First-principles data

According to DD-PBE0 on HSE06 geometries, W_In in InGaZnO₄ [No. 10] (Ga and Zn ordered in rows, charge +1, spin 1, on the In site with 6 O at a mean 2.19 Å, about C2h symmetry, nucleus: Zn with 4 O at 1.96 to 2.04 Å, 3.55 Å from the atom with the most spin, mean of 4 alike) (remark: sensitive to the k-mesh; the isotropic part lacks core polarization) has an isotropic ⁶⁷Zn hyperfine coupling a of 2.87 MHz and an axial ⁶⁷Zn hyperfine coupling b (A∥ = a + 2b) of 0.17 MHz.
According to DD-PBE0 on HSE06 geometries, Ca_Ga-Zn_Ga in monoclinic Ga₂O₃ (charge -1, spin 1/2, on the Ga site with 4 O at a mean 1.84 Å and the Ga site with 6 O at a mean 2.00 Å, about C1 symmetry, nucleus: Zn with 4 O at 1.88 to 1.97 Å, part of the defect, 1.97 Å from the atom with the most spin) (remark: the isotropic part lacks core polarization) has an isotropic ⁶⁷Zn hyperfine coupling a of -13.6 MHz and an axial ⁶⁷Zn hyperfine coupling b (A∥ = a + 2b) of -1.63 MHz.
At the HSE06 level, Cu_Zn-Na_Zn in ZnO (charge -1, spin 1/2, about Cs symmetry, nucleus: Zn with 4 O at 1.92 to 1.98 Å, 3.2 Å from the atom with the most spin, mean of 2 alike) (remark: the isotropic part lacks core polarization) shows an isotropic ⁶⁷Zn hyperfine coupling a of -2.40 MHz and an axial ⁶⁷Zn hyperfine coupling b (A∥ = a + 2b) of -0.30 MHz.
At the DD-PBE0 on HSE06 geometries level, Ta on Sn's site next to Zn on Sn's site in rutile SnO2 [P42/mnm] (charge 0, spin 1/2, about Cs symmetry, nucleus: Zn with 5 O at 2.01 to 2.27 Å, part of the defect, 2.27 Å from the atom with the most spin) (remark: the isotropic part lacks core polarization) shows an isotropic ⁶⁷Zn hyperfine coupling a of -5.01 MHz and an axial ⁶⁷Zn hyperfine coupling b (A∥ = a + 2b) of -0.19 MHz.
At the r2SCAN on HSE06 geometries level, Mg on Al's site next to Zn on Al's site in alpha-Al2O3 [R-3c] (charge 0, spin 1, about C1 symmetry, nucleus: Zn with 6 O at 1.92 to 2.24 Å, part of the defect, 2.24 Å from the atom with the most spin) (remark: the isotropic part lacks core polarization) shows an isotropic ⁶⁷Zn hyperfine coupling a of -43.3 MHz and an axial ⁶⁷Zn hyperfine coupling b (A∥ = a + 2b) of -3.94 MHz.
According to PBEsol on HSE06 geometries, Y on Al's site next to Zn on Al's site in wurtzite AlN [P63mc] (charge +1, spin 1, about C1 symmetry, nucleus: Zn with 4 N at 1.93 to 2.19 Å, part of the defect, 1.96 Å from the atom with the most spin) (remark: the isotropic part lacks core polarization) has an isotropic ⁶⁷Zn hyperfine coupling a of -20.2 MHz and an axial ⁶⁷Zn hyperfine coupling b (A∥ = a + 2b) of 1.67 MHz.